Computed values

DFT (r2SCAN) run on SrCa3GeSi3 in Pmm2, #25 finished: quadrupole coupling size (Ge) = 52.7 MHz, highest NQR line (Ge) = 8.65 MHz
r2SCAN+rVV10 run on Tl2BiInCl6 in R3 finished: quadrupole coupling size (In) = 20.7 MHz, highest NQR line (In) = 3.45 MHz
DFT (r2SCAN) run on SrNiPdZn in R3m, #160 finished: quadrupole coupling size (Ni) = 12.1 MHz, highest NQR line (Ni) = 6.07 MHz, field gradient Vzz (Pd) = 9.45 ×10²¹ V/m², field gradient's asymmetry (Pd) = 0.00, quadrupole coupling size (Pd) = 151 MHz, highest NQR line (Pd) = 45.2 MHz
DFT (r2SCAN) run on Ca2Ni5Ga4 in Fmmm finished: quadrupole coupling size (Ga) = 37.5 MHz, highest NQR line (Ga) = 19.5 MHz
DFT (r2SCAN) run on Pt3Bi2S2 in I2_13, #199 finished: quadrupole coupling size (S) = 5.81 MHz, highest NQR line (S) = 2.90 MHz
DFT (r2SCAN) run on K2Al2Sb2O7 in P-3m1, #164 finished: quadrupole coupling size (Al) = 2.04 MHz, highest NQR line (Al) = 0.611 MHz, field gradient Vzz (Sb) = -34.6 ×10²¹ V/m², field gradient's asymmetry (Sb) = 0.00, quadrupole coupling size (Sb) = 454 MHz, highest NQR line (Sb) = 136 MHz
r2SCAN+rVV10 run on BaMnP2Se8 in P-3, #147 finished: quadrupole coupling size (Mn) = 5.39 MHz, highest NQR line (Mn) = 1.62 MHz, field gradient Vzz (P) = -1.80 ×10²¹ V/m², field gradient's asymmetry (P) = 0.00
DFT (r2SCAN) run on SrCa8Pd6 in R-3, #148 finished: quadrupole coupling size (Pd) = 34.4 MHz, highest NQR line (Pd) = 10.1 MHz
r2SCAN+rVV10 run on BaNi in R-3m, #166 finished: quadrupole coupling size (Ni) = 0.913 MHz, highest NQR line (Ni) = 0.457 MHz
DFT (r2SCAN) run on Sr2IrIn6 in P-3m1, #164 finished: quadrupole coupling size (In) = 235 MHz, highest NQR line (In) = 39.1 MHz
r2SCAN+U run on CoAlPaO6 in P312, #149 finished: quadrupole coupling size (Al) = 1.46 MHz, highest NQR line (Al) = 0.438 MHz, field gradient Vzz (O) = 8.45 ×10²¹ V/m², field gradient's asymmetry (O) = 0.54, quadrupole coupling size (O) = 5.23 MHz, highest NQR line (O) = 1.49 MHz
DFT (r2SCAN) run on ZrCrP in I4/mmm, #139 finished: quadrupole coupling size (Cr) = 21.6 MHz, highest NQR line (Cr) = 11.3 MHz, field gradient Vzz (P) = 1.02 ×10²¹ V/m², field gradient's asymmetry (P) = 0.00
r2SCAN+U run on CsUNb2O8 in P-3m1, #164 finished: quadrupole coupling size (Nb) = 3.02 MHz, highest NQR line (Nb) = 0.503 MHz
r2SCAN+rVV10 run on C4HCl2NO2 in P21/c finished: quadrupole coupling size (N) = 3.27 MHz, highest NQR line (N) = 2.67 MHz
DFT (r2SCAN) run on Zn2ScAsO6 in C2/c, #15 finished: quadrupole coupling size (Sc) = 27.8 MHz, highest NQR line (Sc) = 5.95 MHz, field gradient Vzz (As) = -4.45 ×10²¹ V/m², field gradient's asymmetry (As) = 0.86, quadrupole coupling size (As) = 33.4 MHz, highest NQR line (As) = 18.7 MHz
r2SCAN+U run on CaZnV2O6 in P-1 finished: quadrupole coupling size (Zn) = 11.3 MHz, highest NQR line (Zn) = 3.06 MHz
r2SCAN+rVV10 run on Li2In2Se3S in C2, #5 finished: quadrupole coupling size (In) = 10.5 MHz, highest NQR line (In) = 1.68 MHz, field gradient Vzz (S) = -9.97 ×10²¹ V/m², field gradient's asymmetry (S) = 0.78, quadrupole coupling size (S) = 16.7 MHz, highest NQR line (S) = 9.18 MHz
r2SCAN+rVV10 run on BaCeCuSe3 in Cmcm, #63 finished: quadrupole coupling size (Cu) = 7.95 MHz, highest NQR line (Cu) = 4.01 MHz
DFT (r2SCAN) run on AgCu2SbS4 in I-42m, #121 finished: quadrupole coupling size (S) = 27.2 MHz, highest NQR line (S) = 13.7 MHz
DFT (r2SCAN) run on Eu2Pd2In in C2/c, #15 finished: quadrupole coupling size (Pd) = 171 MHz, highest NQR line (Pd) = 48.6 MHz, field gradient Vzz (In) = -4.82 ×10²¹ V/m², field gradient's asymmetry (In) = 0.05, quadrupole coupling size (In) = 89.9 MHz, highest NQR line (In) = 15.0 MHz
DFT (r2SCAN) run on Sc2MgO in R-3m, #166 finished: quadrupole coupling size (Mg) = 9.72 MHz, highest NQR line (Mg) = 2.92 MHz, field gradient Vzz (O) = -1.28 ×10²¹ V/m², field gradient's asymmetry (O) = 0.00, quadrupole coupling size (O) = 0.793 MHz, highest NQR line (O) = 0.238 MHz
r2SCAN+rVV10 run on RbKCdCl4 in I4mm, #107 finished: quadrupole coupling size (K) = 1.03 MHz, highest NQR line (K) = 0.517 MHz, field gradient Vzz (Cd) = -3.57 ×10²¹ V/m², field gradient's asymmetry (Cd) = 0.00
DFT (r2SCAN) run on Sc2CrAuC in P4/mmm finished: quadrupole coupling size (Cr) = 55.2 MHz, highest NQR line (Cr) = 27.6 MHz, field gradient Vzz (C) = -2.16 ×10²¹ V/m², field gradient's asymmetry (C) = 0.00
r2SCAN+rVV10 run on Rb3ScAs2 in Ibam finished: quadrupole coupling size (As) = 34.0 MHz, highest NQR line (As) = 17.2 MHz